DFT results

HfMoO<sub>4</sub> (space group P2<sub>1</sub>/c, monoclinic) by r²SCAN+U -> calculated density 7.85 g/cm^3, formation energy with respect to competing phases 29 meV per atom, Fermi-level density of states 0.05 per eV per atom
CuGaO<sub>3</sub> (space group C2/c, monoclinic) by r²SCAN -> calculated density 5.53 g/cm^3, formation energy with respect to competing phases 41 meV per atom, energy of cohesion 4.37 eV atom⁻¹
Sn<sub>2</sub>GeAs<sub>4</sub> (space group P-42<sub>1</sub>m, tetragonal) by r²SCAN+rVV10 -> calculated density 5.72 g/cm^3, formation energy with respect to competing phases 103 meV per atom, energy of cohesion 3.30 eV atom⁻¹, Fermi-level density of states 0.20 per eV per atom
ZnRh<sub>2</sub>SiS<sub>6</sub> (space group Cm, monoclinic) by r²SCAN+rVV10 -> calculated density 4.63 g/cm^3, formation energy with respect to competing phases -2 meV per atom, energy of cohesion 4.41 eV atom⁻¹
LaCu<sub>2</sub>InO<sub>5</sub> (space group Pnma, orthorhombic) by r²SCAN -> magnetization M 0.00 μB/atom
Ti3Mn2C (space group R32), double counting: fixed, bands: pbesol, kelvin: 600 by PBEsol+DMFT at 600 K with a fixed double counting, paramagnetic -> DMFT gap in the paramagnetic phase 0.0 eV, mass renormalisation factor within DMFT 1.99, Sommerfeld constant per formula unit calculated within DMFT 31.5 mJ/(mol K²), largest screened local moment along one axis from paramagnetic DMFT 1.59 μB, largest equal-time local moment along one axis in DMFT 2.66 μB
Na<sub>2</sub>NiCoO<sub>4</sub> (space group P2/c, monoclinic) by HSE06 -> calculated minimum vertical gap between the valence and conduction bands 2.25 eV
SrAcFeTaO<sub>6</sub> (space group Pc, monoclinic) by r²SCAN+U -> G 57 GPa, elastic modulus 151 GPa
AuAl<sub>5</sub>Si<sub>4</sub> (space group Pmma, orthorhombic) by r²SCAN -> calculated density 3.80 g/cm^3, formation energy with respect to competing phases 143 meV per atom, energy of cohesion 4.01 eV atom⁻¹, Fermi-level density of states 0.24 per eV per atom
MgB3C2N (space group C2/c) by the RPA on formation and cohesion (on r²SCAN's orbitals) -> RPA energy of formation ΔE<sub>f</sub> -0.48 eV atom⁻¹, cohesive energy E<sub>coh</sub> from ACFDT-RPA 5.78 eV atom⁻¹
MnFe<sub>2</sub> (space group Cmcm, orthorhombic), (100)-oriented surface by r²SCAN -> surface energy per unit area 1.85 J m-2
KBa3Ir2NbO12 (space group R3m) by r²SCAN -> G 64 GPa, elastic modulus 162 GPa
CoZn<sub>2</sub>In (space group P-42<sub>1</sub>m, tetragonal) by r²SCAN -> calculated density 7.50 g/cm^3, formation energy with respect to competing phases 43 meV per atom, energy of cohesion 2.53 eV atom⁻¹, Fermi-level density of states 0.17 per eV per atom
MnPd4H (space group C222), (151) surface by r²SCAN -> surface energy per unit area 1.34 J m-2
phoenicochroite (basic lead chromate), (310)-oriented surface, NM calculation by r²SCAN+rVV10 -> surface energy per unit area 0.48 J m-2
Ag<sub>2</sub>TaNbTe<sub>5</sub> (space group P-1, triclinic) by r²SCAN+rVV10 -> E<sub>f</sub> -0.32 eV atom⁻¹